Within DFT-PBE, NaFeAs (P4/nmm) (+2% uniaxial strain along [001], other dimensions held) (remark: doubtful) is found to have an electronic density of states near the Fermi level (within about 0.2 eV) of 0.509 states/eV per atom, a strain energy of 0.799 meV/atom and a longitudinal stress in uniaxial tension (+) or compression (−) of 0.923 GPa.

PtPd2NiGe4 (Pm) was studied in DFT (r2SCAN), where its electronic density of states near the Fermi level (within about 0.2 eV) equals 0.289 states/eV per atom.

Within DFT (r2SCAN), TaBiPb2O6 (P4/mmm) (at 6 GPa) is found to have an electronic density of states near the Fermi level (within about 0.2 eV) of 0.190 states/eV per atom.

AlGd3C (Pm-3m) (+1% biaxial strain in the (001) plane, other dimensions held) was studied in DFT-PBE (remark: doubtful), where its electronic density of states near the Fermi level (within about 0.2 eV) equals 0.468 states/eV per atom and its spin polarisation of the electronic states near the Fermi level equals -17.13 %.

NiPtCoRu (Pmmm) was studied in DFT-PBE, where its electronic density of states near the Fermi level (within about 0.2 eV) equals 1.546 states/eV per atom, its spin polarisation of the electronic states near the Fermi level equals -7.02 % and its largest atomic spin magnetic moment equals 1.448 Bohr magnetons.

HfNbO4 (P-4m2) was studied in DFT (r2SCAN), where its electronic density of states near the Fermi level (within about 0.2 eV) equals 0.655 states/eV per atom.

AlCuAg2 (P4/mmm) (at 16 GPa) was studied in rSCAN, where its electronic density of states near the Fermi level (within about 0.2 eV) equals 0.257 states/eV per atom and its average band velocity magnitude at E_F equals 11.81 10⁵ m/s.

Within DFT (r2SCAN), YCl (R-3m) is found to have an electronic density of states near the Fermi level (within about 0.2 eV) of 1.810 states/eV per atom and an average band velocity magnitude at E_F of 0.958 10⁵ m/s.

PdPtGe2 (Pmc21) was studied in rSCAN, where its electronic density of states near the Fermi level (within about 0.2 eV) equals 0.250 states/eV per atom.

Pb2TiNbO6 (P4/mmm) was studied in LAK, where its electronic density of states near the Fermi level (within about 0.2 eV) equals 0.242 states/eV per atom, its spin polarisation of the electronic states near the Fermi level equals 26.69 % and its largest atomic spin magnetic moment equals 0.379 Bohr magnetons.

BaSi2 (P6/mmm) (at 1.5 GPa) was studied in DFT-PBE, where its electronic density of states near the Fermi level (within about 0.2 eV) equals 0.592 states/eV per atom.

Within DFT-PBE, Ti3Co3Ge2Si (P-6) (+2% biaxial strain in the (0001) plane) is found to have an electronic density of states near the Fermi level (within about 0.2 eV) of 0.919 states/eV per atom, a strain energy of 8.402 meV/atom and an average in-plane stress (σ_xx + σ_yy)/2 (tensile > 0) of 4.455 GPa.

Within DFT-PBE, ZrHfSiGe (Pmm2) is found to have an electronic density of states near the Fermi level (within about 0.2 eV) of 0.397 states/eV per atom.

Within DFT-PBEsol, Al2Zr5C3 (R-3m) (-1% biaxial strain in the (0001) plane) is found to have an electronic density of states near the Fermi level (within about 0.2 eV) of 0.294 states/eV per atom, a strain energy of 3.435 meV/atom and an average in-plane stress (σ_xx + σ_yy)/2 (tensile > 0) of -3.450 GPa.

rock-salt TiN (Fm-3m) was studied in WC, where its electronic density of states near the Fermi level (within about 0.2 eV) equals 0.422 states/eV per atom and its average band velocity magnitude at E_F equals 7.075 10⁵ m/s.

Within DFT (LDA), Al4NiCoRu2 (R-3m) is found to have an electronic density of states near the Fermi level (within about 0.2 eV) of 0.202 states/eV per atom.

Within DFT-PBE, Al3Ga2N4As (R3m) is found to have an electronic density of states near the Fermi level (within about 0.2 eV) of 0.144 states/eV per atom.

NiCoSi4 (P4/mmm) (+0.75% uniaxial strain along [100]) was studied in DFT-PBE, where its electronic density of states near the Fermi level (within about 0.2 eV) equals 0.197 states/eV per atom, its strain energy equals 0.406 meV/atom and its longitudinal stress in uniaxial tension (+) or compression (−) equals 1.538 GPa.

Within DFT-PBEsol, SnGe (R3m) (+3% biaxial strain in the (0001) plane, other dimensions held) is found to have an electronic density of states near the Fermi level (within about 0.2 eV) of 0.182 states/eV per atom and an average in-plane stress (σ_xx + σ_yy)/2 (tensile > 0) of 2.971 GPa.

Pd2Pt2GeSi3 (Pm) was studied in DFT (r2SCAN), where its electronic density of states near the Fermi level (within about 0.2 eV) equals 0.250 states/eV per atom.

Within DFT (LDA), Ti2TaC3 (Immm) is found to have an electronic density of states near the Fermi level (within about 0.2 eV) of 0.277 states/eV per atom.

Within PBE+D3(BJ), Pt3SSe5 (P3m1) (+1.5% biaxial strain in the (0001) plane) is found to have an electronic density of states near the Fermi level (within about 0.2 eV) of 0.225 states/eV per atom, a strain energy of 4.987 meV/atom and an average in-plane stress (σ_xx + σ_yy)/2 (tensile > 0) of 2.854 GPa.

Within rev-vdW-DF2, HfSi3C3Sn (R3m) is found to have an electronic density of states near the Fermi level (within about 0.2 eV) of 0.301 states/eV per atom.

Within TPSS, MoSrN2 (P4/nmm) (at 20 GPa) is found to have an electronic density of states near the Fermi level (within about 0.2 eV) of 0.505 states/eV per atom, a spin polarisation of the electronic states near the Fermi level of -4.04 % and a largest atomic spin magnetic moment of 0.630 Bohr magnetons.

Within DFT-PBE, RhTe2 (Pnnm) (-0.5% uniaxial strain along [010]) (remark: doubtful: the average over energy may be far from the value at the Fermi level itself, and can even change the other way) is found to have an electronic density of states near the Fermi level (within about 0.2 eV) of 0.765 states/eV per atom.

FeCoNi (Imm2) (-1% uniaxial strain along [100]) was studied in DFT-PBEsol, where its electronic density of states near the Fermi level (within about 0.2 eV) equals 1.121 states/eV per atom, its average band velocity magnitude at E_F equals 2.484 10⁵ m/s, its spin polarisation of the electronic states near the Fermi level equals -64.79 %, its largest atomic spin magnetic moment equals 2.477 Bohr magnetons, its strain energy equals 0.837 meV/atom and its longitudinal stress in uniaxial tension (+) or compression (−) equals -2.461 GPa.

CdSnO2 (P4/nmm) (on the lattice of SnZnO2) was studied in DFT (LDA), where its electronic density of states near the Fermi level (within about 0.2 eV) equals 0.188 states/eV per atom.

NiCu2Ag3Sb2 (Amm2) was studied in DFT-PBE, where its electronic density of states near the Fermi level (within about 0.2 eV) equals 0.357 states/eV per atom.

Within DFT-PBE, Sn2GeSi (P3m1) is found to have an electronic density of states near the Fermi level (within about 0.2 eV) of 0.129 states/eV per atom.

ZrHf3N4 (Pm-3m) was studied in revPBE, where its electronic density of states near the Fermi level (within about 0.2 eV) equals 0.334 states/eV per atom, its arithmetic mean of the Voigt and Reuss shear moduli equals 150.5 GPa, its Young's modulus (Voigt–Reuss–Hill average) equals 377.6 GPa, its stiffness matrix element C11 equals 547.6 GPa, its stiffness matrix element C12 equals 111.0 GPa and its stiffness matrix element C44 equals 116.8 GPa.

Within revPBE, GaTiLa2O6 (P4/mmm) is found to have an electronic density of states near the Fermi level (within about 0.2 eV) of 0.425 states/eV per atom.

Within GFN1-xTB (tight binding), Si4C (C2/m) is found to have an electronic density of states near the Fermi level (within about 0.2 eV) of 0.222 states/eV per atom.